Simulation summary

Compound & Space group & Method & Result \\
\hline
BaPd$_{2}$Ag & R$\bar{3}$m & DFT-r2SCAN & imaginary part of the dielectric constant due to interband transitions at 0.5 eV 1.5; imaginary part of the dielectric constant due to interband transitions at 0.75 eV 1.1; imaginary part of the dielectric constant due to interband transitions at 1 eV 5.2; imaginary part of the dielectric constant due to interband transitions at 1.25 eV 7.7; imaginary part of the dielectric constant due to interband transitions at 1.5 eV 8.6; imaginary part of the dielectric constant due to interband transitions at 2 eV 7.6 \\
SnTa$_{3}$S$_{6}$ & P6$_{3}$/mcm & DFT-r2SCAN & imaginary part of the dielectric constant due to interband transitions at 0.5 eV 6.7; imaginary part of the dielectric constant due to interband transitions at 0.75 eV 1.8; imaginary part of the dielectric constant due to interband transitions at 1 eV 2.1; imaginary part of the dielectric constant due to interband transitions at 1.25 eV 1.7; imaginary part of the dielectric constant due to interband transitions at 1.5 eV 2.0; imaginary part of the dielectric constant due to interband transitions at 2 eV 8.2 \\
Mg3Cu2Ga4 & C2/m & DFT-r2SCAN & imaginary part of the dielectric constant due to interband transitions at 3 eV 15; imaginary part of the dielectric constant due to interband transitions at 5 eV 4.0 \\
ZrNiPt & Cmcm & DFT-r2SCAN & imaginary part of the dielectric constant due to interband transitions at 3 eV 18; imaginary part of the dielectric constant due to interband transitions at 5 eV 9.7 \\
PtAg3 & C2/m & DFT-r2SCAN & imaginary part of the dielectric constant due to interband transitions at 0.5 eV 53; imaginary part of the dielectric constant due to interband transitions at 0.75 eV 26; imaginary part of the dielectric constant due to interband transitions at 1 eV 15; imaginary part of the dielectric constant due to interband transitions at 1.25 eV 15; imaginary part of the dielectric constant due to interband transitions at 1.5 eV 17; imaginary part of the dielectric constant due to interband transitions at 2 eV 13 \\
W$_{3}$Rh$_{5}$ & Amm2 & DFT-r2SCAN & imaginary part of the dielectric constant due to interband transitions at 3 eV 29; imaginary part of the dielectric constant due to interband transitions at 5 eV 12 \\
Ba$_{2}$ScPd$_{4}$Sn$_{3}$ & P$\bar{4}$m2 & DFT-r2SCAN & imaginary part of the dielectric constant due to interband transitions at 0.5 eV 59; imaginary part of the dielectric constant due to interband transitions at 0.75 eV 41; imaginary part of the dielectric constant due to interband transitions at 1 eV 29; imaginary part of the dielectric constant due to interband transitions at 1.25 eV 25; imaginary part of the dielectric constant due to interband transitions at 1.5 eV 19; imaginary part of the dielectric constant due to interband transitions at 2 eV 11 \\
ScMg$_{4}$Au$_{5}$ & P4/mmm & DFT-r2SCAN & imaginary part of the dielectric constant due to interband transitions at 0.5 eV 113; imaginary part of the dielectric constant due to interband transitions at 0.75 eV 52; imaginary part of the dielectric constant due to interband transitions at 1 eV 27; imaginary part of the dielectric constant due to interband transitions at 1.25 eV 20; imaginary part of the dielectric constant due to interband transitions at 1.5 eV 22; imaginary part of the dielectric constant due to interband transitions at 2 eV 13 \\